At the HISS+SOC level, NbGe2 (I4/mmm) shows a lowest optical phonon at the zone centre (negative if imaginary) of 157.9 cm⁻¹.

At the DFT (PBEsol) level, CsK2RbAu2P2 (Pm) shows a lowest optical phonon at the zone centre (negative if imaginary) of 40.99 cm⁻¹.

At the DFT (r2SCAN) level, AgTl$_3$P$_2$Se$_2$ (P$\bar{4}$m2) shows a lowest optical phonon at the zone centre (negative if imaginary) of 25.14 cm⁻¹.

According to PBEsol+D3(BJ), ZnAlAsSe (R3m) has a lowest optical phonon at the zone centre (negative if imaginary) of 56.37 cm⁻¹.

At the PET-OMAD-S (machine-learned potential) level, yttrium indium aluminum nitride (Y$_2$In$_2$AlN$_5$) (R$\bar{3}$m) shows a lowest optical phonon at the zone centre (negative if imaginary) of 74.36 cm⁻¹.

According to DFT (PBEsol), ScGa2Al2N5 (R3m) has a lowest optical phonon at the zone centre (negative if imaginary) of 62.62 cm⁻¹.

At the DFT (PBEsol) level, CoNiHg2 (P4/mmm) (remark: not the ground state; doubtful: it relaxed to a cell whose proportions differ from the given one's by over 8%) shows a lowest optical phonon at the zone centre (negative if imaginary) of 88.62 cm⁻¹.

At the DFT (PBEsol) level, Pb3SeTe2 (Immm) shows a lowest optical phonon at the zone centre (negative if imaginary) of -29.89 cm⁻¹.

According to N12, FeAsTe (P2$_1$/c) (-3% uniaxial strain along [010], other dimensions held) has a lowest optical phonon at the zone centre (negative if imaginary) of 101.9 cm⁻¹.

According to DFT (PBEsol), cesium mercury fluoride (CsHgF) (P4/nmm) has a lowest optical phonon at the zone centre (negative if imaginary) of 20.99 cm⁻¹, a mean electronic relative permittivity of 6.246 and a long-wavelength refractive index (mean over directions) of 2.499.

According to DFT (r2SCAN), InGaAl2O6 (R-3, No. 148) (+1% strain applied along the [0001] axis) has a lowest optical phonon at the zone centre (negative if imaginary) of 123.0 cm⁻¹, a mean lattice thermal conductivity at 300 K of 9.198 W/(m K), a lattice thermal conductivity across the c axis at 300 K of 10.14 W/(m K), a lattice thermal conductivity along the c axis at 300 K of 7.311 W/(m K) and a mean lattice thermal conductivity at 300 K with a single isotope of each element of 9.216 W/(m K).

According to DFT (PBEsol), hafnium platinum silicide (HfPtSi) (P6$_3$mc) has a lowest optical phonon at the zone centre (negative if imaginary) of 86.56 cm⁻¹, a resistivity from phonons at 300 K (in the basal plane) of 44.94 μΩ cm, a resistivity from phonons at 300 K (along c) of 100.2 μΩ cm, an electron-phonon coupling constant λ of 0.386 and an electrons' mean free path at 300 K of 13.58 nm.

At the DFT (PBEsol) level, Ge4Si (C2/m) shows a lowest optical phonon at the zone centre (negative if imaginary) of 67.20 cm⁻¹, a mean lattice thermal conductivity at 300 K of 37.00 W/(m K) and a mean lattice thermal conductivity at 300 K with a single isotope of each element of 41.33 W/(m K).

According to DFT (PBEsol), In3Al2SbTe6 (C2/m) has a lowest optical phonon at the zone centre (negative if imaginary) of 47.79 cm⁻¹.

At the AM05 level, Al$_2$AsSb (P3m1) shows a lowest optical phonon at the zone centre (negative if imaginary) of 54.32 cm⁻¹.

According to DFT (PBEsol), VRh$_2$Ni intermetallic (P4/mmm) (on the lattice of TiRh2Ni) has a lowest optical phonon at the zone centre (negative if imaginary) of 116.1 cm⁻¹.

According to hybrid DFT (HSE06), Ca$_2$Pd$_3$Zn intermetallic (R$\bar{3}$m) has a lowest optical phonon at the zone centre (negative if imaginary) of 73.80 cm⁻¹.

According to DFT (PBEsol), HfZr$_3$Pt$_2$ intermetallic (P4mm) has a lowest optical phonon at the zone centre (negative if imaginary) of 71.95 cm⁻¹.

According to DFT (r2SCAN), Ag$_4$Zn$_2$InGa intermetallic (Cmmm) (+1.5% uniaxial strain along [001]) has a lowest optical phonon at the zone centre (negative if imaginary) of 12.46 cm⁻¹.

At the MACE-MPA-0 (machine-learned potential) level, CsNO3 (R3m) shows a lowest optical phonon at the zone centre (negative if imaginary) of 84.12 cm⁻¹.

At the hybrid DFT (HSE06) level, barium sulfide (BaS$_2$) (Immm) shows a lowest optical phonon at the zone centre (negative if imaginary) of 97.96 cm⁻¹.

At the MACE-MPA-0 (machine-learned potential) level, titanium tantalum gallium nitride (Ti$_3$TaGa$_2$N$_2$) (P3m1) shows a lowest optical phonon at the zone centre (negative if imaginary) of 72.98 cm⁻¹.

According to SevenNet-0 (machine-learned potential), Sc$_2$ZnGeO$_6$ (R3) has a lowest optical phonon at the zone centre (negative if imaginary) of 90.98 cm⁻¹.

At the DFT (PBEsol) level, zirconium aluminum silicide (Zr$_2$AlSi$_2$) (C2/c) shows a lowest optical phonon at the zone centre (negative if imaginary) of 131.2 cm⁻¹, an electron-phonon coupling constant λ of 0.371 and an electrons' mean free path at 300 K of 6.230 nm.

At the MACE-MPA-0 (machine-learned potential) level, wurtzite CdO (+2% uniaxial strain along [1-100]) shows a lowest optical phonon at the zone centre (negative if imaginary) of 56.58 cm⁻¹.

At the DFT (PBEsol) level, YSeF (P6$_3$mc) (on the lattice of BiSeF) shows a lowest optical phonon at the zone centre (negative if imaginary) of 42.27 cm⁻¹, a mean electronic relative permittivity of 4.969, a long-wavelength refractive index (mean over directions) of 2.229 and a birefringence (extraordinary less ordinary index) of -0.065.

According to PET-OMAD-S (machine-learned potential), Mg2Hg2SSe3 (P3m1) (-2% biaxial strain in the (10-10) plane) has a lowest optical phonon at the zone centre (negative if imaginary) of 16.39 cm⁻¹.

At the r2SCAN+D3(BJ) level, alpha-HgS (+0.8% biaxial strain in the (11-20) plane) shows a lowest optical phonon at the zone centre (negative if imaginary) of 35.95 cm⁻¹.

At the MACE-MPA-0 (machine-learned potential) level, Pb$_4$CdS$_3$Se$_2$ (I4mm) (+2.25% biaxial strain in the (110) plane) shows a lowest optical phonon at the zone centre (negative if imaginary) of -64.77 cm⁻¹.

At the DFT (PBEsol) level, ScZrSi4 (F-43m) shows a lowest optical phonon at the zone centre (negative if imaginary) of 128.0 cm⁻¹.

According to DFT (PBEsol), lead bismuth niobium oxide (Pb$_2$BiNbO$_6$) (P4/mmm) has a lowest optical phonon at the zone centre (negative if imaginary) of -218.6 cm⁻¹.

At the PET-OMAD-S (machine-learned potential) level, strontium tantalum oxide (Sr$_2$Ta$_2$O$_7$) (C2/m) shows a lowest optical phonon at the zone centre (negative if imaginary) of 76.99 cm⁻¹, a mean lattice thermal conductivity at 300 K of 3.360 W/(m K) and a mean lattice thermal conductivity at 300 K with a single isotope of each element of 3.362 W/(m K).